First-principles data

HSE06 gives Ga$_{2}$S$_{3}$ (gallium(III) sulfide) in R-3m, rhombohedral a hole Fermi surface complexity factor (HSE06) of 13.5, a hole mass m$_{h}$ along the lowest-mass direction with the HSE06 hybrid functional of 0.31 m_e, a HSE06-calculated hole mass m$_{h}$ along the highest-mass direction of 2.83 m_e, a minimum same-k energy spacing between the topmost valence band and the next near the valence band maximum in HSE06 of 0.10 eV, an assured hole Fermi surface complexity factor (HSE06) of 10.7 and an assured m*$_{DOS}$,h (HSE06) of 3.33 m_e.

HSE06 gives InGeSe$_{3}$ in P-31m, trigonal a calculated bandgap of 1.23 eV.

r2SCAN predicts that BeSiB$_{2}$N$_{4}$ in I-4, tetragonal has a density ρ of 3.40 g/cc, a ΔE vs. competing phases of 135 meV atom⁻¹ and a cohesive energy of the solid of 6.26 eV atom⁻¹.

a thermal average over PBEsol's bands (fitted to HSE06's, with spin-orbit coupling) predicts that GaSbSe in Pnma, orthorhombic (carriers: holes) has a m*$_{h}$,cond (HSE06 bands) of 0.432 m_e.

r²SCAN+U predicts that Cu$_{3}$Mg$_{2}$TaO$_{6}$ in P6$_{3}$/mcm, hexagonal has a magnetic moment per atom of 0.00 μB per atom.

r²SCAN+U predicts that ErNiO$_{3}$ (erbium nickelate) in P2$_{1}$/c, monoclinic (remark: 4f moments left out) has a magnetic moment per atom of 0.20 μB per atom.

r²SCAN+rVV10 gives YIr$_{3}$B in Pm-3m, cubic a formation energy from the elements of -0.68 eV atom⁻¹.

r²SCAN+U gives IrVO$_{4}$ in I4$_{1}$md, tetragonal a magnetic moment per atom of 0.30 μB per atom.

Meep, on r²SCAN gives BaOsIrB2 in I-4m2 (gap: HSE06, wavelength: 248, period: 100, width: 30, height: 200) a wire grid polarizer transmission (248 nm) of 31 %.

r2SCAN gives NbB$_{12}$ in Fm-3m, cubic a compression modulus of 243 GPa.

r2SCAN predicts that the (10-11) surface of Co4Sn6Te3S3 in R3 (no spin) (remark: may be polar) has a surface energy of 0.76 J/m^2.

r²SCAN+rVV10 predicts that Sn$_{2}$SbTe$_{2}$ in Pmn2$_{1}$, orthorhombic has a formation energy from the elements of -0.22 eV atom⁻¹.